When wurtzite AlN with Cr on 33.3% of the cation sites (stress-free, one quasi-random Al32Cr16N48 cell) is calculated with HSE06 on r2SCAN+rVV10 geometries (remark: this method missed its lab check; a structure has almost no gap, so the k-mesh may be too coarse), the calculated band gap (counting any defect levels) is 0.7 eV.

When MoP (P-6m2) is calculated with r2SCAN (remark: not checked against measurements), the bulk ballistic conductance per area at 300 K (along [10-10]) is 0.593 ×10¹⁵ S/m².

We ran ωB97M-V//ωB97X-D3(BJ) on the gas-phase dissociative ionization e⁻ + SnCl4(NMe3) → SnCl4 + NMe3⁺ + 2 e⁻ (remark: not checked against measurements) and found that its thermochemical threshold energy at 0 K is 8.53 eV.

We ran LC-ωPBE-D3(BJ)/SMD//B3LYP-D4 on the bond-cleaving attack of HF on the Si–O bond of the Si cluster model SiH2(SiH3)-OH in water (3 further explicit waters, etchant at 1 mol/L, associative path) (remark: this method missed its lab check; in ωB97M-V/SMD it lies below a neighboring minimum, so is no barrier from that side) and found that its Gibbs energy of the first transition state relative to the separated reactants (Si-F forms and 2 H transfers, 25 °C) is 53.6 kJ/mol and its Gibbs energy of the second transition state relative to the separated reactants (2 H transfers, 25 °C) is 51.9 kJ/mol.

When wurtzite GaN containing 25 at.% boron relative to total cations (stress-free, one quasi-random Ga36B12N48 cell) is calculated with LDA (remark: not checked against measurements), the longitudinal sound speed along c at open circuit is 8.49 km/s.

When a freestanding (100)-oriented HfO2 thin film 6 cation layers thick, cut from the ferroelectric orthorhombic Pca2_1 phase (polar axis c, 1×2 cell, bare, doped with 2 La for Hf and 1 O vacancy per 51 Å² cell, dopants in the outermost cation layer) is calculated with r2SCAN+rVV10 (remark: not checked against measurements; the doped film is only metastable), the mean effective coordination number of La is 5.05, the mean bond length of La is 2.380 Å, the mean Bader charge of La is 2.13 e, the shortest distance from La to La is 4.32 Å, the shortest distance from La to O vacancy is 2.03 Å and the mean change in the bond vectors far from the dopants is 0.05 Å.

We ran r2SCAN on a substitutional boron impurity at the magnesium site complexed with hydrogen in an interstitial position in rock-salt MgO (charge +2, Cs symmetry, local vibrational mode: the 6th highest of 7) and found that its share of the mode's kinetic energy (on the defect's B) is 0.57, its share of the mode's kinetic energy (on an O 1.40 Å from the defect's B, the highest in share of 3 such) is 0.07, its share of the mode's kinetic energy (on an O 1.40 Å from the defect's B, the 2nd highest in share of 3 such) is 0.07, its share of the mode's kinetic energy (on an O 1.40 Å from the defect's B, the 3rd highest in share of 3 such) is 0.07 and its angle of the motion from a ⟨111⟩ direction (for the defect's B) is 1 degrees.

When a Ga atom (bonded to 5 O; 3.53 Å from the defect) at an O vacancy holding one H (charge +1; as H on metal; the missing O was bonded to 1 In and 2 Ga; nearest metals Ga at 1.7 Å, In at 2.2 Å, Ga at 2.5 Å, Zn at 3.0 Å and Ga at 3.5 Å) in low-density a-InGaZnO4 (ρ = 5.53 g/cm³) is calculated with r2SCAN (remark: not checked against measurements; a learned potential made the glass; without the cell's charged background, about 0.2 eV higher per unit of positive charge; with the core hole its sign may differ), the initial-state Ga 1s binding-energy shift (relative to its element's mean in the defect-free film) is 0.50 eV and the initial-state Ga 1s binding-energy shift (relative to the same atom without the defect) is 0.07 eV.

We ran RPBE//rev-vdW-DF2 on the reaction Rh(C2H4)2(acac)(g) + 1/2 CH3CH2OH(g) → Rh(s) + 3/2 CH2CO(g) + 2 C2H4(g) + C2H2(g) + CO(g) + 5/2 H2(g) (acac: acetylacetonate) (remark: this method missed its lab check, putting depositions too far uphill) and found that its electronic reaction energy is 5.79 eV, its reaction free energy with each gas at 1 bar (200 °C) is 0.24 eV, its reaction free energy with each gas at 1 bar (300 °C) is -0.72 eV and its reaction free energy with each gas at 1 bar (400 °C) is -1.69 eV.

We ran HSE06 on r2SCAN geometries on an O atom (neighbours In at 2.17 Å (which has 5 O), In at 2.20 Å (5 O), In at 2.31 Å (7 O), In at 2.33 Å (6 O); 3.06 Å from the defect) at an O vacancy (charge +1; the missing O was bonded to 3 In and 1 Ga; nearest metals In at 2.1 Å, In at 2.2 Å, In at 2.5 Å, Ga at 3.2 Å and Ga at 3.2 Å) in amorphous ternary oxide containing indium and gallium in a mole ratio of 1 to 1 (remark: not checked against measurements; a learned potential made the glass; this form is never the stable one in HSE06) and found that its isotropic ¹⁷O hyperfine coupling is -52.0 MHz, its principal ¹⁷O hyperfine value (smallest in size) is -44.7 MHz, its principal ¹⁷O hyperfine value (middle in size) is -45.5 MHz and its principal ¹⁷O hyperfine value (largest in size) is -65.7 MHz.

When a bilayer of H-WSTe (Te-W-S from the bottom) on WSe2 midway between AbA BcB and AbA CaC stacking (sites lettered from the bottom, anions in capitals, strained to a common lattice) is calculated with rev-vdW-DF2 (remark: not checked against measurements; sensitive to the choice of valence shells), the energy relative to AbA BcB stacking is 11.57 meV per unit cell and the interlayer spacing between the facing atomic planes is 3.497 Å.

We ran PBEsol on wurtzite Al0.75Sc0.25N with B on 8.33% of the cation sites ((0001) film at 0% biaxial strain, one quasi-random Al32Sc12B4N48 cell, uniform polarization reversal through the layered hexagonal structure) (remark: the same calculation in r2SCAN+rVV10 missed its lab check; real films switch at far lower fields) and found that its intrinsic coercive field from the path's steepest slope (forward) is 17.7 MV/cm and its intrinsic coercive field from the path's steepest slope (backward) is 20.1 MV/cm.